{"compound": "SrMg2AsP", "space_group": "Cmme", "system": "2 + 2 superlattice", "method": "DFT-PBEsol", "remark": "doubtful: the gap is so narrow that the bands may be inverted", "mean electron mass [m_e]": 0.26}
{"compound": "Co3MoTi4", "space_group": "P4/mmm", "method": "DFT-r2SCAN", "density of states within about 0.4 eV of the Fermi level [states/eV per atom]": 0.928}
{"compound": "Al2CoFeIr2Mn2", "space_group": "P-4m2", "method": "PET-OMat-S (machine-learned potential)", "energy of formation [eV/atom]": -0.45}
{"compound": "BaO3Sb", "space_group": "C2/m", "method": "DFT-HSE06", "volume [Å³/atom]": 15.1}
{"compound": "wurtzite-derived Mg2N3Sb", "method": "revTPSS", "mean electron mass [m_e]": 0.19}
{"compound": "NbSSe", "space_group": "P-3m1", "system": "superlattice with 2/2 periodicity", "method": "GFN1-xTB (tight binding)", "theoretical band gap [eV]": 0.00}
{"compound": "Ag4Pd", "space_group": "Immm", "method": "EAM (force field)", "shear modulus (Hill average) [GPa]": 34.35, "Young's modulus (Hill average) [GPa]": 93.20, "highest zone-centre vibration of the computed cell [cm⁻¹]": 174.5, "Poisson's ratio (Hill average)": 0.356, "longitudinal speed of sound in a polycrystal [km/s]": 3.775, "transverse speed of sound in a polycrystal [km/s]": 1.783}
{"compound": "AgAuK2P2Rb2", "space_group": "C2", "system": "superlattice with 1/1 periodicity", "method": "DFT-r2SCAN", "remark": "doubtful: two programs disagree under PBEsol", "hole mass (harmonic mean over directions) [m_e]": 2.149}
{"compound": "As2CuMgY", "space_group": "P3m1", "method": "DFT-r2SCAN", "hole mass (harmonic mean over directions) [m_e]": 0.240, "shear modulus (Hill average) [GPa]": 44.55, "Young's modulus (Hill average) [GPa]": 110.5, "elastic constant C11 [GPa]": 152.9, "elastic constant C12 [GPa]": 43.43, "elastic constant C13 [GPa]": 41.55}
{"compound": "AlCd2Rh4Ti", "space_group": "P4/mmm", "method": "MS-B86bl", "remark": "doubtful: it includes the strain energy of another functional's geometry", "energy of formation [eV/atom]": -0.56}
{"compound": "Ag2Bi2S3Se3Sr2", "space_group": "P-1", "system": "superlattice with 2/2 periodicity", "method": "DFT-HSE06", "theoretical band gap [eV]": 1.69}
{"compound": "LiIrNiGa", "space_group": "F-43m", "method": "DFT-PBEsol", "density of states within about 0.4 eV of the Fermi level [states/eV per atom]": 0.380}
{"compound": "Mg2Ag2AsP", "space_group": "P4/nmm", "system": "2 + 2 superlattice", "method": "AM05", "remark": "doubtful: it includes the strain energy of another functional's geometry", "energy of formation [eV/atom]": -0.28}
{"compound": "Ag2AlGaO4", "space_group": "P-3m1", "system": "superlattice with 3/3 periodicity", "method": "DFT-HSE06", "theoretical band gap [eV]": 2.25}
{"compound": "BMn2Ta", "space_group": "Cmcm", "method": "DFT-PBEsol", "lattice constant a [Å]": 2.947, "lattice constant b [Å]": 8.780, "lattice constant c [Å]": 6.634, "density [g/cm³]": 11.67, "mean distance to the nearest neighbour [Å]": 2.169, "mean distance from Ta to its 15 nearest neighbours [Å]": 2.677}
{"compound": "C2GeSi2Sn", "space_group": "Pmm2", "system": "superlattice with 2/2 periodicity", "method": "PET-OMat-S (machine-learned potential)", "volume [Å³/atom]": 15.6}